Within r2SCAN meta-GGA, an O atom (bonded to 2 In and 1 Ga; 2.55 Å from the defect) at an O vacancy holding one H (charge +1; as H on metal; the missing O was bonded to 1 In and 2 Zn; nearest metals Zn at 1.8 Å, In at 2.2 Å, Zn at 2.9 Å, Ga at 3.1 Å and Ga at 3.2 Å) in amorphous InGaZnO4 of low density (5.24 g/cm³) (remark: such values missed their lab check; a learned potential made the glass) is found to have a C_Q(¹⁷O) of 3.96 MHz and an EFG tensor asymmetry of 0.48.
B at the Σ7(321)[-111] symmetric tilt GB in bcc Mo (interstitial segregant, 1.08 atoms/nm² of boundary) was studied in r2SCAN meta-GGA, where its minimum B-Mo internuclear distance equals 2.17 Å, its net atomic charge of the B solute from Bader analysis equals -1.06 e and its segregation-induced normal expansion of the grain boundary, relative to the undecorated boundary equals 0.06 Å.
the reaction Ru(hfac)2* → Ru(hfac)* + hfac* on Ru(0001) (hfac: hexafluoroacetylacetonate) was studied in rev-vdW-DF2 (remark: this method puts whole depositions too far uphill), where its surface reaction energy ΔE, each adsorbate in its own cell equals 0.40 eV.
the gas-phase reaction [YBr3]2 → 2 YBr3 was studied in ωB97M-V//PBE0-D3(BJ) (remark: not checked against measurements), where its ΔH_298K of dissociation equals 201.3 kJ mol⁻¹, its Gibbs free energy of reaction at 298 K and 1 bar equals 149 kJ mol⁻¹, its Gibbs free energy of reaction at 500 K and 1 bar equals 110 kJ mol⁻¹ and its Gibbs free energy of reaction at 700 K and 1 bar equals 71 kJ mol⁻¹.
Within rev-vdW-DF2//r²SCAN+rVV10, a neutral In atom on Ga's site in clean GaN(0001)-2×2 with Ga adatoms, strained by −3.0% in its plane (0.99 nm² supercell) (remark: r2SCAN+rVV10 missed its lab check) is found to have a segregation energy from the fifth atomic layer to an adatom's place (negative if favourable) of -1.75 eV, a segregation energy from the fifth atomic layer to the top atomic layer (a site that bears an adatom) (negative if favourable) of -0.94 eV, a segregation energy from the fifth atomic layer to the top atomic layer (a threefold site) (negative if favourable) of -0.78 eV and an E_seg (atomic layer 5 → 3, negative if favorable) of -0.06 eV.
Within r²SCAN on HSE06 geometries, Cu replacing Si in α-quartz silica in P3221 (charge -1, spin 1, about C2 symmetry, nucleus: O with 1 Si at 1.59 Å and 1 Cu at 1.82 Å, 1.82 Å from the atom with the most spin, mean of 2 alike) is found to have a ¹⁷O CQ of -5.54 MHz and an integrated spin magnetization in the atom's Voronoi volume of 0.245 electrons.
Within r²SCAN + Landauer transport, the fcc Ir(111) / 6 atomic planes of Ta-terminated anti-CdI2-type Ta2N(0001) / fcc Ir(111) junction (layers given from bottom to top, coincidence supercell of 9:7:9 surface cells, strain ≤ 0.2%, close-packed directions rotated by 19° then 19° from one crystal to the next, both leads in the same orientation) (remark: this method missed its lab check on sharp joins of pure metals; an idealized interface) is found to have a RA product of 1.30 fΩ m², a 1 − T̄ (T̄ = mean electron transmission probability) of 71.2 % and a Landauer conductance divided by cross-sectional area of 0.5471 ×10¹⁵ S/m².
gaseous GeH(vinyl) (name: hydrido(vinyl)germanium) was studied in ωB97M-V//ωB97X-D3(BJ), where its change in cation energy upon geometry optimization from the neutral structure (cation rearranges) equals -1.61 eV and its energy change of the anion on relaxation from the neutral geometry equals -0.05 eV.
Within LC-ωPBE-D3(BJ)/SMD//B3LYP-D4, the hydrolysis of the Si–Cl bond of SiCl2(OH)-Cl in water (associative pathway in pure water, 3 extra explicit H2O) (remark: this method missed its lab check; the change with temperature is unreliable) is found to have a log10 of the reaction rate per bond in 1/s from the Eyring equation for pure water at 80 °C of 5.7 and a log10 of the reaction rate per bond in 1/s from the Eyring equation for pure water at 160 °C of 5.7.
Within rev-vdW-DF2//r²SCAN+rVV10, the etch step (*Si)2(*SiF)Si• + Cl2(g) → (*Si)2(*SiF)SiCl + Cl(g) (the dangling bond taking Cl from Cl2) on Si(100)-(2×1), with one F on each dimer atom (1.18 nm² cell) (remark: r2SCAN+rVV10 missed its lab check on barriers; no saddle was found; other bonds change too; semilocal DFT tends to lower or remove radicals' barriers; the barrier from the intact adsorbed state is unknown; the path was followed in a higher electronic state) is found to have an Ea,overall (largest rise from any state to a later one, incl. desorption) of 1.84 eV.
the gas-phase dissociative electron attachment e⁻ + SiH3(CH2tBu) → SiH2(CH2tBu) + H⁻ was studied in CCSD(T)//ωB97X-D3(BJ) (remark: not checked against measurements), where its 0 K thermochemical threshold energy equals 3.19 eV.
Within r2SCAN meta-GGA, D513 Cu2Al3(11-20) with one adsorbed C atom per cell (142 Å² surface cell) (remark: not checked against measurements; a wider cell would probably scatter more) is found to have a share of surface-reflected electrons that conserve k∥ of 0.67 and a R_inter (fraction of electrons reflected into another band) of 0.15.
orthorhombic IrZrSi in Pnma (r2SCAN cell and atomic positions, with c > a > b) was studied in HSE06 hybrid DFT, where its ballistic-limit conductance per cross-sectional area, current crossing the (001) plane equals 0.425 ×10¹⁵ S/m², its ballistic-limit conductance per cross-sectional area, current crossing the (100) plane equals 0.321 ×10¹⁵ S/m², its ballistic-limit conductance per cross-sectional area, current crossing the (010) plane equals 0.407 ×10¹⁵ S/m², its ballistic-limit conductance per cross-sectional area, current crossing the (110) plane equals 0.371 ×10¹⁵ S/m², its ballistic-limit conductance per cross-sectional area, current crossing the (101) plane equals 0.395 ×10¹⁵ S/m² and its ballistic-limit conductance per cross-sectional area, current crossing the (011) plane equals 0.422 ×10¹⁵ S/m².
Within PBE0-D3(BJ)/SMD//B3LYP-D4, the process HF + GeH2(OH)(SnH3) → GeH2F(OH) + SnH4 in the aqueous phase (undissociated solutes at 1 mol L⁻¹ in pure water, no explicit solvent molecules) (remark: checked against only a few measurements; the continuum hydrates HF too weakly) is found to have a Gibbs free energy of reaction at 25 °C of -25.4 kJ mol⁻¹.
the Σ15 (5-12)[11-2] symmetric tilt grain boundary in diamond-cubic Ge was studied in r2SCAN meta-GGA (remark: not checked against measurements; may depend on the cell's size), where its work of separation of the interface equals 1.60 J m-2.
the gas-phase dissociative electron attachment e⁻ + MeSO3H → CH3SO3 + H⁻ (parent molecule: methanesulfonic acid) was studied in CCSD(T)//ωB97X-D3(BJ) (remark: not checked against measurements), where its 0 K thermochemical threshold energy equals 3.91 eV.
The reaction O-H* + SiH2(NEt2)2 → O-SiH2(NEt2)* + HNEt2 (first ligand exchange) on hydroxylated (-111) surface of monoclinic ZrO2, bearing 4.5 bridging OH groups per square nanometre (1.33 nm² supercell) was studied in HSE06-D3(BJ)//r²SCAN+rVV10 (remark: r2SCAN+rVV10 missed its lab check on barriers; a higher saddle may lie on the way), where its ΔE‡ (from the adsorbed state) equals 0.44 eV, its ΔETS with reactants at infinite separation as reference equals -1.89 eV and its Ea,overall incl. desorption (largest energy increase from any state to a later one) equals 1.50 eV.
Within HSE06 hybrid DFT, a C interstitial in alpha-tellurium dioxide (remark: this charge state isn't settled) is found to have a dNN(C–O) at q = +4 of 1.25 Å, a dNN(C–O) at q = +2 of 1.26 Å, a dNN(C–O) at q = 0 of 1.18 Å, a dNN(C–O) at q = -1 of 1.27 Å and a dNN(C–O) at q = -2 of 1.35 Å.
A complex of the O self-interstitial and the O self-interstitial in α-alumina in R-3c (charge -1, spin 1/2, about C1 symmetry, nucleus: O with 4 Al at 1.83 to 1.99 Å, 2.29 Å from the atom with the most spin) was studied in PBEsol on HSE06 geometries (remark: this charge is never the stable one), where its isotropic hyperfine interaction with the oxygen-17 nucleus equals -10.4 MHz, its ¹⁷O axial hyperfine parameter b with A∥ = a + 2b equals -3.65 MHz, its ¹⁷O CQ equals 2.29 MHz and its integrated spin magnetization in the atom's Voronoi volume equals 0.020 electrons.
Within HSE06 on r²SCAN+rVV10 geometries, wurtzite-structure AlN with 16.7% of its cation sites occupied by La ((0001) thin film, +2% epitaxial strain, one Al40La8N48 SQS supercell, lowest unconstrained path found for ferroelectric switching of 48 f.u.) (remark: not checked against measurements) is found to have an energy barrier for polarization reversal of 32.7 meV per formula unit.
A Si dangling bond (backed by three Si, a centre of the Pb family) near the interface of SiO2/Si(111) (distance from interface 2 into the Si: 0.8 Å) was studied in TASK (remark: one site in one model; the same calculation in HSE06 failed its lab check), where its defect level (0/-1) above EV of silicon equals 0.65 eV.
Within rev-vdW-DF2//r²SCAN+rVV10, the reaction [C8H20NSi]* + Hf(NMe2)4 → NMe2* + [C8H20NSi]Hf(NMe2)3* (Hf(NMe2)4 = tetrakis(dimethylamido)hafnium) at a full inhibitor layer of butyl(dimethylamino)dimethylsilane (bound by SiMe2(nBu)(NMe2) → SiC8H20N* + ½ H2; 1.3 per nm²) on pristine Cu(111) (surface cell area 1.48 nm²) (remark: not checked against measurements; from a constrained structure, not a true saddle) is found to have a ΔE‡ relative to the separated reactants of 1.41 eV and a barrier height measured from the adsorbed state of 2.16 eV.
An O atom (neighbours Ga at 1.84 Å (which has 4 O), Ga at 1.86 Å (4 O), Ga at 1.94 Å (5 O)) in amorphous In-Ga-Zn oxide (In:Ga:Zn = 4:2:3) (defect-free, quenched sample 4) was studied in LAK ΔSCF on r²SCAN geometries (remark: not checked against measurements; a learned potential made the glass), where its O 1s chemical shift in binding energy, referenced to the average of all O sites in the defect-free film equals 0.70 eV.
Within HSE06 hybrid DFT, hexagonal Sn3Sc5 in P63/mcm (cell and coordinates from the r²SCAN meta-GGA) is found to have a ballistic-limit conductance per cross-sectional area, current crossing the (0001) plane of 0.220 ×10¹⁵ S/m², a ballistic-limit conductance per cross-sectional area, current crossing the (10-10) plane of 0.188 ×10¹⁵ S/m², a ballistic-limit conductance per cross-sectional area, current crossing the (11-20) plane of 0.187 ×10¹⁵ S/m² and a ballistic-limit conductance per cross-sectional area, current crossing the (10-11) plane of 0.212 ×10¹⁵ S/m².
Within harmonic transition-state theory on rev-vdW-DF2, the reaction SiBr3* → SiBr2* + Br* on Si-terminated Mo3Si(110) (remark: this method missed its lab check on barriers) is found to have a log10 of the rate constant of the forward reaction in s⁻¹ at 200 °C of 10.7, a log10 of the rate constant of the forward reaction in s⁻¹ at 300 °C of 11.0, a log10 of the rate constant of the forward reaction in s⁻¹ at 400 °C of 11.3 and a log10 of the reverse rate constant in s⁻¹ at 300 °C, per site at unit coverages of 11.1.
Within r2SCAN meta-GGA, Mo substituting for Al at the (110) antiphase boundary in cubic ruthenium aluminide in Pm-3m (displacement vector 1/2[1-11], after lateral displacement from the ideal structure) is found to have a molybdenum Bader net charge at the nearest site to the fault plane of 0.69 e, a nearest-neighbor distance of Mo on the site nearest the fault plane of 2.541 Å, a shortest interatomic distance to Mo at a site far from the fault of 2.592 Å and a ΔV_rel at a site remote from the fault plane of 3.2 Å³.
Within HSE06 hybrid DFT, Al replacing In in indium nitride (remark: this method missed its lab check) is found to have a sole stable charge state of 0.00 e.
The reaction Hf* + 4 F* + SiBr4(g) → Hf vacancy + HfF3Br(g) + SiFBr3(g) at a top Hf atom (originally bonded to 6 F) on a-HfOF2 (1.39 nm² supercell) was studied in r²SCAN+rVV10 (remark: this method missed its lab check on which materials etch; one site of one small amorphous model), where its overall reaction energy, normalized per atom removed equals 2.58 eV.
Within r²SCAN+rVV10, a C atom (bonded to 3 H and C; one of 3 alike) of intact adsorbed AlEt3 on bare, unpassivated (100) TiN (surface concentration Γ = 0.86 nm⁻²) is found to have an internuclear distance of the carbon-hydrogen bond of 1.09 Å, a bonded C–C distance of 1.54 Å and a height along the surface normal, measured from the adsorbate-free slab's topmost heavy atom of 3.3 Å.
β-zirconium monosilicide in Cmcm (single-crystalline, (100) top surface, I ∥ [001], specularity parameter p = 0 at all surfaces) was studied in r²SCAN + a Boltzmann size-effect model (remark: not checked against measurements; its bulk resistivity comes from a calculation that missed its lab check), where its thin-film resistivity at 295 K and 5 nm thickness equals 33.8 uOhm cm, its thin-film resistivity at 295 K and 10 nm thickness equals 23.2 uOhm cm and its thin-film resistivity at 295 K and 20 nm thickness equals 17.2 uOhm cm.
Interstitial Pt in beta-Si3N4 in P63/m (charge -2, atom: Si with 4 N at 1.77 to 1.85 Å and 1 Pt at 2.47 Å, 2.5 Å from the defect) was studied in r2SCAN meta-GGA, where its ground-state Bader charge of Si equals 2.97 e and its change in Si Bader charge relative to the perfect crystal equals -0.11 e.
Within r2SCAN meta-GGA, a V_O centre in the near-interface region of the SiO2/4H-SiC(11-20) system (0.6 Å deep in a-SiO2, measured from interface 1) (remark: one site in one model; shallow levels aren't counted) is found to have a q (stable for all EF in the 4H-SiC gap) of 0.00 e.